Computed values

SiBrCl [P2₁/m], temperature: 300, carriers: holes, doping: 19 / phonons at Γ and the response to a field (r2SCAN+rVV10) / static dielectric constant εs (AMSET input): 4.2 / effective polar-optical-phonon (POP) energy: 22 meV
ZnBe₂S₃ [Pmn2₁], temperature: 300, bands: hse06, carriers: holes, doping: 19 / phonons at Γ and the response to a field (r2SCAN) / static dielectric constant εs (AMSET input): 7.7 / effective polar-optical-phonon (POP) energy: 56 meV
AgAlTe₂ [P-4m2], temperature: 300, carriers: holes, doping: 19 / phonons at Γ and the response to a field (r2SCAN+rVV10) / static dielectric constant εs (AMSET input): 9.4 / effective polar-optical-phonon (POP) energy: 31 meV
Th3P4-type Th₃As₄, temperature: 600, bands: hse06, carriers: electrons, doping: 19 / phonons at Γ and the response to a field (r2SCAN) / static dielectric constant εs (AMSET input): 34.1 / effective polar-optical-phonon (POP) energy: 24 meV
Ga₂Al₄O₉ [P-3c1], temperature: 300, bands: hse06, carriers: holes, doping: 19 / phonons at Γ and the response to a field (r2SCAN) / static dielectric constant εs (AMSET input): 11.2
macedonite (PbTiO₃), temperature: 300, carriers: holes, doping: 19 / phonons at Γ and the response to a field (r2SCAN+rVV10) / static dielectric constant εs (AMSET input): 69.0 / effective polar-optical-phonon (POP) energy: 62 meV
NaAsTe₂ [R-3m], temperature: 600, carriers: holes, doping: 19 / phonons at Γ and the response to a field (r2SCAN+rVV10) / static dielectric constant εs (AMSET input): 93.2 / effective polar-optical-phonon (POP) energy: 22 meV
Sm₂O₂S [P-3m1] / phonons at Γ and the response to a field (PBEsol) / static dielectric constant εs (AMSET input): 13.8 / effective polar-optical-phonon (POP) energy: 54 meV
KNbN₂ [I-42d], temperature: 300, bands: hse06, carriers: holes, doping: 19 / phonons at Γ and the response to a field (r2SCAN) / static dielectric constant εs (AMSET input): 14.6 / effective polar-optical-phonon (POP) energy: 59 meV
Ge2AsP3 [Pnma], temperature: 300, bands: hse06, carriers: holes, doping: 19 / phonons at Γ and the response to a field (r2SCAN) / static dielectric constant εs (AMSET input): 9.5 / effective polar-optical-phonon (POP) energy: 35 meV
InSi₂SCl [P3m1], temperature: 300, bands: hse06, carriers: electrons, doping: 19 / phonons at Γ and the response to a field (r2SCAN+rVV10) / static dielectric constant εs (AMSET input): 7.7 / effective polar-optical-phonon (POP) energy: 30 meV
Ge₂BiP₃ [Pnma], temperature: 300, bands: hse06, carriers: holes, doping: 19 / phonons at Γ and the response to a field (r2SCAN+rVV10) / static dielectric constant εs (AMSET input): 13.6 / effective polar-optical-phonon (POP) energy: 23 meV
SnGeTe₂ [R3m], temperature: 600, bands: hse06, carriers: holes, doping: 19 / phonons at Γ and the response to a field (r2SCAN+rVV10) / static dielectric constant εs (AMSET input): 160.6 / effective polar-optical-phonon (POP) energy: 17 meV
pyrite-type MgSe₂, temperature: 300, carriers: holes, doping: 19 / phonons at Γ and the response to a field (r2SCAN+rVV10) / static dielectric constant εs (AMSET input): 9.9 / effective polar-optical-phonon (POP) energy: 37 meV
Li₄CaSeS₂ [R-3m], temperature: 300, bands: hse06, carriers: holes, doping: 19 / phonons at Γ and the response to a field (r2SCAN) / static dielectric constant εs (AMSET input): 8.5 / effective polar-optical-phonon (POP) energy: 47 meV
La₂O₂Te [I4/mmm], temperature: 300, bands: hse06, carriers: holes, doping: 19 / phonons at Γ and the response to a field (r2SCAN) / static dielectric constant εs (AMSET input): 21.4 / effective polar-optical-phonon (POP) energy: 33 meV